Computed values

Crystal  Symmetry  Case  Theory  Remark  Result
4H-SiC  P63mc, no. 186  As–P complex (As_Si–P_C), hexagonal C site plus cubic (k) Si site, M(q = +1) = 1 μ_B, M(q = 0) = 0 μ_B  r2SCAN + one-dimensional multiphonon theory with HSE06 coupling  one charge is never the lowest (negative U); the same atoms are lower as another defect; other routes probably dominate; such values missed their lab check badly, and real capture can be far faster  direct multiphonon capture cross-section at 300 K (hole capture at charge 0) 3.3e-22 cm²
Si  -  Ge–Pt complex (Ge_Si–Pt_Si), net magnetization 0 μB (q = +2), 1 μB (q = +1)  HISS + one-dimensional multiphonon theory with HSE06 coupling  the pair isn't bound at some charges; such values missed their lab check badly, and real capture can be far faster  direct multiphonon capture cross-section at 300 K (hole capture at charge +1) 4.5e-16 cm²
corundum (Al2O3)  -  N–vacancy complex (N_O–V_O), total magnetic moment 1 μB for q = +2 and 0 μB for q = +1, metastable configuration at q = +2  r2SCAN + one-dimensional multiphonon theory with HSE06 coupling  such values missed their lab check badly, and real capture can be far faster  direct multiphonon capture cross-section at 300 K (hole capture at charge +1) 6.4e-18 cm²
monoclinic ZrO2  -  Au substituting for Zr, net magnetization 1 μB (q = 0), 0 μB (q = -1)  r2SCAN + one-dimensional multiphonon theory with HSE06 coupling  one charge is never the lowest (negative U); the host also self-traps holes; from an extrapolated curve; other routes probably dominate; such values missed their lab check badly, and real capture can be far faster  direct multiphonon capture cross-section at 300 K (hole capture at charge -1) 3.1e-16 cm²